crystal & case & functional & remark & result \\
\hline
O on N's site in a stack of amorphous Ta2O5 between TiN(001) electrodes & 4.2 Å inside the electrode from interface 1, at a site bonded to 6 Ti, 8.6×10¹³ per cm² & HSE06 & one site in one model; not checked against measurements & E^f at E$_F$ of the metal electrode, vs. O$_2$ and N$_2$ molecules -1.60 eV \\
Si on Hf's site in a stack of orthorhombic Hf0.5Zr0.5O2 between TiN(111) electrodes with 5.6 more O per nm² & 2.0 Å from the electrode's outer plane at interface 1, at a site bonded to 7 O, 6.3×10¹³ per cm² & LAK & one site in one model; the defect moves or rebonds away from this site; not checked against measurements & formation energy at the electrode Fermi level, referenced to Si and hcp Hf 2.73 eV \\
V_O in TiN(001)/m-ZrO$_2$(010)/TiN(001) with 5.5×10¹⁴ cm⁻² extra O & in the m-ZrO$_2$ dielectric, 6.7 Å from the terminating plane of the electrode at interface 2, first shell of 3 Zr, density per area 9.2×10¹³ cm⁻² & LAK & one site in one model; a lone defect's would differ; not checked against measurements & defect formation energy at the electrode Fermi level, referenced to O$_2$ molecules 5.70 eV; scavenging energy of this site's O into the electrode onto an inner N site, the displaced N moving towards or into the interface (negative if favorable) 5.01 eV; ΔE$_{scav}$ for O from this site into a N vacancy already present in the electrode (< 0 favourable) 0.97 eV; energy change on moving this site's O atom to the closer interface (negative if energetically favorable) 3.75 eV \\
substitutional La on the Hf site in the W(110)/m-HfO$_2$(010)/W(110) metal–insulator–metal stack & 2.6 Å from the electrode's outer plane at interface 1, at a site bonded to 5 O, 9.4×10¹³ per cm² & LAK & one site in one model; not checked against measurements & E$_{form}$ at the electrode E$_F$ vs. dhcp La and hcp Hf 0.25 eV \\